{"compound": "organosilicate glass (SiCOH) with CH2 as a quarter of its bridges (modelled as Si32C16O48H32)", "system": "one Kr atom, at one cell's bottleneck, in a ring of 12 Si, 3 C and 9 O atoms, centred 1.58 Å from the nearest atom of the undisturbed glass, closest contact Kr to H 2.45 Å", "method": "rev-vdW-DF2 on r2SCAN+rVV10 geometries", "remark": "not checked against measurements; the glass is a bond-switching model", "permeation energy barrier ΔE_perm (top of the easiest pathway through the glass, with the free gas as zero) [eV]": 0.54, "overall diffusion barrier along the optimal minimum-energy path (MEP) through the glass, referenced to the lowest-energy site [eV]": 0.84}
{"compound": "CaCu5", "space_group": "P6/mmm", "method": "GGA-PBEsol", "remark": "not checked against measurements", "ħ²ω_p² (Drude, E ∥ a) [eV²]": 32.7, "square of the intraband plasma energy along the c axis [eV²]": 63.4}
{"compound": "hydroxylated monoclinic HfO2(-111), with 2.3 terminal OH and 2.3 bridging OH per nm²", "system": "Si atom (in C3H9Si; bonded to 3 C, and to O of the surface) of reacted SiMe3(OMe) (split into C3H9Si (on O) and CH3O (on Hf)), coverage 0.76 per nm²", "method": "r2SCAN ΔSCF on r2SCAN+rVV10 geometries", "remark": "its lab check passed, but had no case like this; other products may be lower", "Si 2p3/2 XPS peak position on a binding-energy scale zeroed at the adsorbate-free surface's vacuum level and calibrated with one measured line [eV]": 106.21}
{"compound": "gas-phase protolysis Ir(MeCp)(chd) + HI → Ir(chd)I + MeCpH", "system": "MeCpH: 1-methylcyclopentadiene, chd: 1,3-cyclohexadiene", "method": "ωB97X-D3(BJ)", "distance between the Ir and C atoms of the reacting bond in the first reactant [Å]": 2.18, "Ir-C Mayer BO (reacting bond, reactant 1)": 2.12, "q(Ir) (Hirshfeld, reactant 1) [e]": 0.15, "length of the hydrogen–iodine bond that reacts in the second reactant [Å]": 1.61, "Mayer bond order (MBO) of the reactive H–I bond in the second reactant": 0.99}
{"compound": "gas-phase abstraction SiH(N(CH3)2)3 + OH → Si(N(CH3)2)3 + H2O", "method": "transition-state theory with Eckart tunneling on ωB97M-V//ωB97X-D3(BJ)", "remark": "overstated, as the saddle lies below the reactants", "log10(k_∞/cm³ molecule⁻¹ s⁻¹) at 100 °C": -11.4, "log10(k_∞/cm³ molecule⁻¹ s⁻¹) at 200 °C": -11.7, "log10(k_∞/cm³ molecule⁻¹ s⁻¹) at 300 °C": -11.8, "log10(k_∞/cm³ molecule⁻¹ s⁻¹) at 400 °C": -11.9}
{"compound": "4H-SiC", "space_group": "P63mc", "system": "V_Si–F_C center, 4H polytype, charge +1, spin 1, on the hexagonal site of Si and the quasi-cubic site of C, about Cs symmetry, nucleus: F with 2 Si at 1.88 Å, part of the defect, 3.27 Å from the atom with the most spin", "method": "r2SCAN on HSE06 geometries", "N↑ − N↓ in the atom's Voronoi cell [electrons]": 0.003}
{"compound": "α-AlF3(01-12) with one extra AlF3 formula unit", "system": "reaction Al(CO)* + 3 F* → AlF3(CO)(g) at the added Al atom (originally bonded to 5 F), periodic surface cell, 1.92 nm² in area", "method": "RPBE//r2SCAN+rVV10", "remark": "not checked against measurements; a state may be metastable", "energy change on desorption of the etch product [eV]": 1.28}
{"compound": "gaseous MoO2(OEt)", "system": "name: ethoxodioxomolybdenum", "method": "binary-encounter-Bethe (BEB) theory on Hartree-Fock orbitals with an ωB97M-V threshold", "remark": "not checked against measurements; Hartree-Fock's electronic state may differ from DFT's", "peak total electron-impact ionisation cross-section [Å²]": 12.7, "electron energy at the peak of the ionisation cross section [eV]": 90}
{"compound": "NH2/NH-terminated β-Si3N4(0001) (6.0 and 6.0 nm⁻², respectively)", "system": "reaction N-H* + SiH2I2 → N-SiHI2* + H2 (first ligand exchange), simulation box cross-sectional area: 1.50 nm2", "method": "r2SCAN+rVV10", "ZPE correction to the activation energy relative to the adsorbed state [eV]": -0.19, "change in zero-point energy from the separated reactants to the transition state [eV]": -0.10, "ZPE correction to the pre-reaction adsorption energy [eV]": 0.09, "vibrational zero-point energy of the separated products relative to the separated reactants [eV]": -0.21}
{"compound": "vacancy-compensated Ti-doped ZnO in the layered hexagonal phase, kept flat, with 2.08% Ti and 2.08% vacancies per cation site", "system": "0 GPa, Zn46TiO48 quasirandom supercell, single configuration", "method": "HSE06 on r2SCAN+rVV10 geometries", "remark": "not checked against measurements", "valence band edge relative to the wurtzite VBM, with levels aligned at the anions [eV]": -0.02, "LUMO level relative to the wurtzite phase's LUMO, aligned at the anions [eV]": 0.04}
{"compound": "substitutional O2 at the Se site in a freestanding InSe monolayer", "method": "r2SCAN+rVV10 with spin–orbit coupling", "remark": "such values missed their lab check", "double donor level (2+/1+) above E_v [eV]": -0.97, "double donor level (2+/1+) below E_c [eV]": 3.01, "Fermi-level position of the +2/+1 charge-state transition, with the vacuum level as zero [eV]": -7.21, "donor level (1+/0) above E_v [eV]": -0.24, "donor level (1+/0) below E_c [eV]": 2.29, "Fermi-level position of the +1/0 charge-state transition, with the vacuum level as zero [eV]": -6.48}
{"compound": "amorphous phase of In-Ga-Zn-O with 1:1:2 cation stoichiometry", "system": "O atom (bonded to 1 In and 2 Zn; 3.42 Å from the defect) at interstitial H (charge +1; as a hydroxyl; nearest metals Zn at 2.5 Å, Zn at 2.6 Å, In at 2.7 Å, In at 2.8 Å and Ga at 2.9 Å)", "method": "HSE06 on r2SCAN geometries", "remark": "such values missed their lab check; a learned potential made the glass; includes a lasting rearrangement of the glass", "NQCC C_Q for ¹⁷O [MHz]": -2.51}